Q: What does r2SCAN+rVV10 give for the etch step (*O)2SiF2 + HF(g) + HF(g) → (*O)SiF3 + *OH + HF(g) (HF breaking the Si-O back bond, with a second HF as the proton's relay) on fluorine-terminated (0001) surface of α-quartz SiO2 (9.7 F atoms per nm²) (in-plane cell area of 1.44 nm²) (remark: this method missed its lab check on barriers)?
A: The activation barrier relative to the adsorbed reactants is 0.87 eV, the transition-state energy relative to the separated reactants is 0.24 eV and the reverse barrier from the adsorbed products is 0.71 eV.

Task: estimate the harmonic transition-state theory on optB88-vdW//rev-vdW-DF2 result for the reaction N2H4* + Cl* → NH2NH* + HCl* on Hf/N-terminated HfN(100) (remark: the same calculation in rev-vdW-DF2 missed its lab check on barriers; the program warned about an electronic state; freeing the products takes more than this barrier; probably too high; only an estimate, as no saddle converged; a reactant or product has no intact minimum).
Answer: log10 of the forward rate constant in s⁻¹ at 200 °C, per site at unit coverages -2.2, log10 of the forward rate constant in s⁻¹ at 300 °C, per site at unit coverages 0.8 and log10 of the forward rate constant in s⁻¹ at 400 °C, per site at unit coverages 2.8

Task: estimate the HSE06 ΔSCF on r2SCAN+rVV10 geometries result for a surface O atom (bonded to H and Zn, and to Al of the adsorbate; 1.5 Å below the adsorbate-free surface's top heavy atom) beside reacted AlEt3 (split into C4H10Al (on O) and C2H5 (on Ga)) on non-crystalline InGaZnO4 carrying 6.9 OH per nm² of surface (coverage 0.86 × 10¹⁴ cm⁻²) (remark: its lab check passed, but had no case like this; one small patch, and a learned potential made the glass; the surface is metastable, as it has a lower form; other products may be lower).
Answer: O 1s XPS binding energy referred to the vacuum level of the surface before adsorption and calibrated to a single measured peak 536.73 eV and ΔBE(O 1s) vs. the substrate peak 2.19 eV

Task: estimate the transition-state theory on HSE06-D3(BJ)//r2SCAN+rVV10 result for HfCl4 adsorbed on a full inhibitor layer of butyltrihydroxysilane (bound by Si(nBu)(OH)3 + NH2* → SiC4H11O3* + NH3; 3.4 per nm²) on a-Si3N4 with 4.3 NH2/nm² and 4.3 NH/nm² (supercell area of 1.16 nm²) (remark: not checked against measurements; it binds more strongly between the inhibitors; one patch of a glass that a learned potential made; rates may be too high at low temperature; the slab has a lower form; with estimated vibrations).
Answer: molecular desorption activation energy from the local Arrhenius slope at 250 °C 1.04 eV, common logarithm of k_des in s⁻¹ for the molecularly adsorbed species leaving intact at 150 °C 6.4, common logarithm of k_des in s⁻¹ for the molecularly adsorbed species leaving intact at 250 °C 8.7 and common logarithm of k_des in s⁻¹ for the molecularly adsorbed species leaving intact at 350 °C 10.4

Q: What does PBEsol on r2SCAN geometries give for an extra Ca atom in hydrogenated amorphous silicon carbonitride (SiCN:H) with 39% H (mean over cells' lowest sites) (remark: not checked against measurements; the glass is a bond-switching model)?
A: The ε(+2/0) − E_v is 1.43 eV.

Q: What does LAK on r2SCAN geometries give for an O atom (neighbours Ga at 1.88 Å (which has 4 O), In at 2.05 Å (5 O), In at 2.18 Å (4 O); 2.8 Å from the defect) at an O vacancy (charge +1; the missing O was bonded to 3 In and 1 Zn; nearest metals Zn at 1.9 Å, In at 2.1 Å, In at 2.4 Å, In at 2.7 Å and Zn at 3.6 Å) in amorphous In-Ga-Zn oxide (In:Ga:Zn = 1:1:2) (remark: a learned potential made the glass; it may ionize in a larger cell; this form is never the stable one in HSE06)?
A: The s-like net spin within the atom's PAW radius is 0.013 electrons and the p-projected spin density integrated over the atomic PAW sphere is 0.053 electrons.

Q: What does DFT (r2SCAN) give for Ni diffusion via vacancies in TiN (Fm-3m) (occupying the N lattice site, associated with a missing N atom) (remark: this method missed its lab check)?
A: The extrinsic diffusion activation energy (fixed vacancy concentration) is 2.79 eV.

Task: estimate the ωB97X-D3(BJ) result for the transition state of the gas-phase ligand metathesis of InCl3 with Al(C2H5)3 yielding In(C2H5)Cl2 and Al(C2H5)2Cl (singlet pathway).
Answer: modulus of the imaginary frequency ω‡ 34 cm-1 and sum of Hirshfeld atomic charges Σq over the fragment from reactant 1 -0.18 e

Q: What does PBE0-D3(BJ)/SMD//B3LYP-D4 give for the aqueous cleavage of the Si-O bond of Si(OH)3-OGa(OH)2(H2O) (a cluster model of a silicate of Ga) by HF with H3O⁺ (3 further explicit waters, etchant at 1 mol/L, its parts already together, associative path) (remark: this method missed its lab check; includes the metal's uptake of water; the metal may hold too few waters; forms with a further bridge, which can be much lower, were left out)?
A: The Gibbs free energy of association of the separated reactants into the reactant complex at 25 °C is -28.4 kJ/mol, the G(TS1) − G(separated reactants) for Si–F bond formation with H transfer at 25 °C is 30.5 kJ/mol, the ΔG for forming the first intermediate, an adduct, from the separate reactants at 25 °C is 20.9 kJ/mol, the ΔG(separated reactants → TS2) at 25 °C with 2 H transfers in TS2 is 17.8 kJ/mol, the ΔG(IM2) relative to isolated reactants (adduct, T = 25 °C) is 2.0 kJ/mol and the free energy of the third transition state (2 hydrogen transfers) relative to the isolated reactants at 25 °C is 16.3 kJ/mol.

Task: estimate the one-shot HSE06 on r2SCAN+rVV10 orbitals and geometries result for a free-standing (100) nanosheet of β-Ga2O3 (C2/m) containing 6 layers of cations (indexed on a 12.2 × 3.0 × 5.8 Å cell, 2×1 cell, with 1 × (3 O replaced by 2 N) on each face per 35 Å² cell) (remark: not checked against measurements).
Answer: surface energy γ (mean of both faces, relative to the crystal and free NH3 and H2O at 0 K) 2.4 J/m2, energy relative to the bulk β (C2/m) phase and free NH3 and H2O at 0 K 445.2 meV per cation, reaction energy per 3 O replaced by 2 N in the bare film, consuming NH3 and releasing H2O (negative if favorable) 4.155 eV and IE shift vs. bare film (from bulk E_v, avg. of both faces) 0.75 eV

Q: What does r2SCAN+rVV10 give for a slab model of the orthorhombic Pca21 Hf0.5Zr0.5O2 (111) surface (free-standing, 4 cation layers) (polar c axis, layer-by-layer Hf/Zr ordering, no adsorbates) (remark: not checked against measurements)?
A: The average bond length of 2-fold coordinated O at the positive polar surface is 2.05 Å, the mean net Bader charge of O coordinated to 2 metal atoms at the positive polar face is -1.30 e, the average bond length of 3-fold coordinated O at the positive polar surface is 2.15 Å, the mean net Bader charge of O coordinated to 3 metal atoms at the positive polar face is -1.34 e, the average bond length of 4-fold coordinated O at the positive polar surface is 2.18 Å and the mean net Bader charge of O coordinated to 4 metal atoms at the positive polar face is -1.35 e.

Task: estimate the DFT (r2SCAN) result for the point defect Si_O in rhombohedral YOF (R-3m) (remark: this charge state isn't settled).
Answer: minimum Si–O interatomic distance in charge state +6 1.62 Å, Si off-site displacement, q = +6 2.42 Å, minimum Si–O interatomic distance in charge state +2 1.79 Å, Si off-site displacement, q = +2 1.74 Å, minimum Si–O interatomic distance in charge state +1 1.79 Å and Si off-site displacement, q = +1 1.67 Å

Q: What does PBE0-D3(BJ)//ωB97X-D3(BJ) give for the gas-phase dissociative electron attachment e⁻ + BEtCl → BCl⁻ + C2H5 (remark: not checked against measurements)?
A: The thermochemical onset at 0 K is 2.74 eV.

Task: estimate the r2SCAN+rVV10//rev-vdW-DF2 result for atomic Cl adsorbed on Ni/Si-terminated NiSi(010) (axes b < a < c) (remark: the same calculation in rev-vdW-DF2 missed its lab check on binding energies).
Answer: adsorption free energy in the harmonic approximation at 200 °C and 10 Pa -2.79 eV, adsorption free energy in the harmonic approximation at 300 °C and 10 Pa -2.59 eV and adsorption free energy in the harmonic approximation at 400 °C and 10 Pa -2.39 eV

Task: estimate the hybrid DFT (HSE06) result for the point defect Ir_In in bixbyite In2O3 (lowest formation energy configuration for each q) (remark: not checked against measurements).
Answer: ΔE_f (q = 0) at a hydrostatic volume change ΔV/V_0 = -1.5% -92 meV, ΔE_f (q = 0) at a hydrostatic volume change ΔV/V_0 = +1.5% 90 meV, strain-induced change in formation energy of the defect in charge state 0, most favourable orientation, (001) biaxial strain of -2% -127 meV, strain-induced change in formation energy of the defect in charge state 0, most favourable orientation, (001) biaxial strain of +2% 126 meV, strain-induced shift in formation energy for the lowest-energy defect orientation, uniaxial stress along [110], -1% strain, q = 0 -32 meV and strain-induced shift in formation energy for the lowest-energy defect orientation, uniaxial stress along [110], +1% strain, q = 0 12 meV

Task: estimate the DFT (PBEsol) result for a single Mn adatom supported on a WSe2 monolayer sheet (remark: the same calculation in r2SCAN+rVV10 missed its lab check on metal adatoms).
Answer: E_b of the adatom relative to the free atom (negative = bound) -0.799 eV